{"formula": "La3Ga3Al2SnO14", "sg": "P321", "xc": "r2SCAN", "calculated band gap [eV]": 4.49}
{"formula": "Li2SrPbO4", "sg": "#121", "xc": "rev-vdW-DF2", "calculated band gap [eV]": 1.57}
{"formula": "HfZrO4", "sg": "#14", "xc": "DD-RSH-CAM with spin-orbit coupling", "calculated band gap [eV]": 6.54}
{"formula": "BiCdO2Cl", "sg": "#11", "xc": "DD-r2SCANH with spin-orbit coupling", "calculated band gap [eV]": 4.89}
{"formula": "NaBa2LaTi4O12", "sg": "#139", "xc": "HSE06", "calculated band gap [eV]": 3.32}
{"formula": "WO2F", "sg": "#140", "xc": "PBE0", "calculated band gap [eV]": 0.77}
{"formula": "Cu2MgSiTe4", "sg": "#121", "xc": "DD-r2SCANH with spin-orbit coupling", "calculated band gap [eV]": 1.41}
{"formula": "V2O3F3", "sg": "#1", "xc": "HSE06", "calculated band gap [eV]": 2.16}
{"formula": "Ca2TiSnSi2O10", "sg": "#2", "xc": "HSE06", "calculated band gap [eV]": 5.05}
{"formula": "NaMnAs", "sg": "P4/nmm", "xc": "r2SCAN", "calculated band gap [eV]": 0.97}
{"formula": "Cd4ZnTe5", "sg": "R3m", "measured": "Cd0.8Zn0.2Te (alloy, F-43m): optical gap 1.57 eV (300 K, transmission cut-on energy, optical transmission)", "xc": "DD-r2SCANH with spin-orbit coupling", "calculated band gap [eV]": 1.56}
{"formula": "HfSe2S", "sg": "P21/m", "xc": "r2SCAN", "calculated band gap [eV]": 0.74}